* Ta6CrAlC4 (P-6m2): DFT (r2SCAN) density of states within about 0.4 eV of the Fermi level 0.316 states/eV per atom
* Al2 N1 Y6 (Fm-3m), neutral missing N atom (v_{N}), calculated in a cell of 36 atoms: HISS density of states within about 0.4 eV of the Fermi level 0.722 states/eV per atom
* Cu4 Mg1 Sc2 Y1 (R-3m), neutral Y on the Mg site (Y_{Mg}), calculated in a cell of 32 atoms: optPBE-vdW density of states within about 0.4 eV of the Fermi level 0.714 states/eV per atom
* Hf1 Pd5 Si1 (Cmmm): DFT (PBEsol) density of states within about 0.4 eV of the Fermi level 0.253 states/eV per atom
* Ca2Pd3Ga (R-3m): r2SCAN+SOC density of states within about 0.4 eV of the Fermi level 0.371 states/eV per atom
* As2 P1 Sb3 Sc6 (C2/m): r2SCAN+SOC density of states within about 0.4 eV of the Fermi level 0.184 states/eV per atom, energy of mixing from Sc2AsSb and Sc2PSb in the R-3m structure 1.676 meV/atom
* Mo1 S2 Se2 Ta1 (Pmc2_1), neutral Ta on the Mo site (Ta_{Mo}), calculated in a cell of 24 atoms: optB88-vdW density of states within about 0.4 eV of the Fermi level 0.552 states/eV per atom
* YbB2 (P6/mmm), neutral Yb vacancy, 54-atom cell: DFT (r2SCAN) (remark: doubtful: the average over energy may be far from the value at the Fermi level itself, and can even change the other way) density of states within about 0.4 eV of the Fermi level 3.022 states/eV per atom
* Si3 Sr1 Zn4 (P4/mmm), Zr on the Sr site (Zr_{Sr}), site fraction 1/4: hybrid DFT (HSE06) density of states within about 0.4 eV of the Fermi level 0.209 states/eV per atom
* Ir1 Si7 Y4 (Cmcm), pair in the far arrangement: HSE03 (remark: doubtful) density of states within about 0.4 eV of the Fermi level 0.298 states/eV per atom
* Cu1 Sb1 Te1 (P2_13): hybrid DFT (HSE06) density of states within about 0.4 eV of the Fermi level 0.447 states/eV per atom
* Ir1 La1 N1 Si1 (P4/nmm): r2SCAN+rVV10 density of states within about 0.4 eV of the Fermi level 0.309 states/eV per atom
* TaMnIrRh (I-4m2), neutral Mn vacancy, 32-atom cell: DFT (r2SCAN) density of states within about 0.4 eV of the Fermi level 0.663 states/eV per atom, spin polarisation near the Fermi level -7.29 %, largest spin moment on one atom 3.742 μB
* Bi2 Cu1 In2 (C2/c), Ag on the In site (Ag_{In}), site fraction 1/12: DFT (PBEsol) density of states within about 0.4 eV of the Fermi level 0.406 states/eV per atom
* C5 Hf2 Nb2 Ti1 (R-3m), Zr on the Hf site (Zr_{Hf}), doped with 25% zirconium: DFT (PBEsol) density of states within about 0.4 eV of the Fermi level 0.260 states/eV per atom
* Ti5Te4 (I4/m), Co substituting for Ti (7-fold site), 1 in 15: optPBE-vdW density of states within about 0.4 eV of the Fermi level 1.010 states/eV per atom
* Cr3 Mo4 (I4/mmm), Sb on the Cr site (Sb_{Cr}) (8-fold site), site fraction 1/15: hybrid DFT (HSE06) density of states within about 0.4 eV of the Fermi level 0.481 states/eV per atom
* In1 Pd3 (Pm-3m): HSE12s density of states within about 0.4 eV of the Fermi level 0.437 states/eV per atom
* Al1 La1 Zn1 (C2/m): BEEF-vdW density of states within about 0.4 eV of the Fermi level 0.638 states/eV per atom
* Rh2 Ta3 V3 (R32), neutral missing Ta atom (Va_{Ta}), calculated in a cell of 32 atoms: rev-vdW-DF2 density of states within about 0.4 eV of the Fermi level 0.980 states/eV per atom
* N1 Ni6 Zn2 (P4/mmm), Hg on the Zn site (Hg_{Zn}), site fraction 1/8: vdW-DF3-opt1 density of states within about 0.4 eV of the Fermi level 0.786 states/eV per atom
* L12 Pt3Sn, Mo on the Sn site (Mo_{Sn}), site fraction 1/8: WC density of states within about 0.4 eV of the Fermi level 0.521 states/eV per atom, spin polarisation near the Fermi level 9.76 %, net spin moment of the cell 0.966 μB, largest spin moment on one atom 0.585 μB
* Ge5 Sc10 Ta1 (Amm2), pair in the far arrangement: hybrid DFT (HSE06) density of states within about 0.4 eV of the Fermi level 0.529 states/eV per atom
* N3 Ti2 W2 (I4/mmm), C on the N site (C_{N}) (next to 4 Ti and 2 W), site fraction 1/15: optPBE-vdW density of states within about 0.4 eV of the Fermi level 0.375 states/eV per atom
* TiAl3 (P63/mmc), neutral He interstitial, 48-atom cell: MVS density of states within about 0.4 eV of the Fermi level 0.473 states/eV per atom
* In3Se4 (R-3m), Ti substituting for In (3-fold site), 1 in 12: rVV10 density of states within about 0.4 eV of the Fermi level 0.294 states/eV per atom
* Cu5 O8 Zn1 (F-43m): BLYP density of states within about 0.4 eV of the Fermi level 0.655 states/eV per atom, spin polarisation near the Fermi level 30.91 %, largest spin moment on one atom 0.681 μB
* YGa6Al (P4/mmm): DFT (PBEsol) density of states within about 0.4 eV of the Fermi level 0.384 states/eV per atom
* As2 Cu1 Y1 (C2/m), Al on the As site (Al_{As}) (4-fold site), site fraction 1/16: r2SCAN+rVV10 (remark: doubtful: the cells may differ in a second way, such as a distortion that only some of them made, so their differences needn't come from the stated change) density of states within about 0.4 eV of the Fermi level 0.261 states/eV per atom
* Al5 Mo1 (R-3c): r2SCAN+SOC density of states within about 0.4 eV of the Fermi level 0.258 states/eV per atom
* Hf1 N6 Nb1 Ti4 (P4mm), vanadium on the Hf site, site fraction 1/4: N12 density of states within about 0.4 eV of the Fermi level 0.456 states/eV per atom
* Fe3 Sn1 (P6_3/mmc): MS1 density of states within about 0.4 eV of the Fermi level 0.573 states/eV per atom, spin polarisation near the Fermi level -11.04 %, largest spin moment on one atom 2.418 μB; vs lab value: ordered moment 2.27 μB (D0_19, for Fe, 77 K)